Computed values

According to rev-vdW-DF2, *CH3NCH2 + *O → *CH3NCH + *OH on Ru(0001) (remark: this method missed its lab check) has an ETS − EIS, with the reactants adsorbed separately as the initial state of 1.29 eV.
According to PBEsol on HSE06 geometries, Ge on N's site in β-Si3N4 in P63/m (charge +2, spin 1/2, on the N site with 3 Si at a mean 1.73 Å, about C1 symmetry, nucleus: Si with 3 N at 1.70 to 1.71 Å and 1 Ge at 2.23 Å, 2.23 Å from the atom with the most spin) (remark: this charge is never the stable one) has a site spin magnetisation (Voronoi-cell integration) of 0.028 electrons.
According to RPBE//rev-vdW-DF2, SiHF2 on the Si-terminated (111) surface of CoSi2 (remark: the same calculation in rev-vdW-DF2 missed its lab check) has an E_form (ref. HF(g), SiH4(g), H2(g)) of -2.60 eV.
At the LAK on r²SCAN geometries level, an In atom (bonded to 6 O; 2.72 Å from the defect) at an O vacancy holding one H (charge +1; as H on metal; the missing O was bonded to 3 In and 1 Ga; nearest metals In at 2.2 Å, Ga at 2.3 Å, In at 2.3 Å, In at 2.7 Å and Ga at 3.6 Å) in amorphous InGaZnO4 (remark: such values missed their lab check, which had only other elements; a learned potential made the glass) shows a quadrupole coupling constant C_Q of ¹¹⁵In of 223 MHz.
At the r²SCAN+rVV10 level, oxygen-deficient ferroelectric o-phase ZrO2 (Pca2_1), uncompensated, O-site vacancy fraction 3.12% (stress-free, Zr32O62 cell) shows a volume/cation of 33.77 Å³ and a mean polar displacement of the anions from their fluorite sites of 0.306 Å.
According to LAK, Mg (elemental magnesium) in I4/mmm, no. 139 (r2SCAN structure) (remark: in the main functional it relaxed into a higher symmetry; the lattice has imaginary phonons at 295 K in one or more functionals) has a specific Sharvin conductance, (001) plane of 0.912 ×10¹⁵ S/m², a specific Sharvin conductance, (100) plane of 0.911 ×10¹⁵ S/m², a specific Sharvin conductance, (110) plane of 0.913 ×10¹⁵ S/m², a specific Sharvin conductance, (101) plane of 0.910 ×10¹⁵ S/m² and a specific Sharvin conductance, (111) plane of 0.912 ×10¹⁵ S/m².
According to rev-vdW-DF2//r²SCAN+rVV10, the reaction O-H* + Ru(C6H6)(chd) → O-Ru(chd)(C6H6·H)* (Ru(C6H6)(chd) = (benzene)(1,3-cyclohexadiene)ruthenium) on methylated amorphous SiO2 (a model of SiOCH), with 2.8 Si-CH3 and 1.4 OH per nm² (1.45 nm² cell) (remark: r2SCAN+rVV10 missed its lab check on barriers; a higher saddle may lie on the way; a lower path may exist; one patch of a glass that a learned potential made; the slab may have a lower form) has a transition-state energy relative to the adsorbed state of 1.47 eV and an energy of the transition state with respect to the separated reactants of 0.78 eV.
According to r²SCAN + a Boltzmann size-effect model, V3B4 in Immm, no. 71 ((110) top surface, current in that plane and perpendicular to [1-10], single crystal with fully diffuse surfaces) (remark: not checked against measurements; its bulk resistivity comes from a calculation that missed its lab check) has a line resistivity at 295 K (5 nm CD, aspect ratio 1) of 28.9 μΩ-cm, a line resistivity at 295 K (10 nm CD, aspect ratio 1) of 19.6 μΩ-cm and a line resistivity at 295 K (20 nm CD, aspect ratio 1) of 14.8 μΩ-cm.